First-principles data

With DFT-r2SCAN, we obtain for BaPtSi2 in Pmmn a d_NN(Pt–Si) of 2.47 Å and a d_NN(Ba–Si) of 3.32 Å.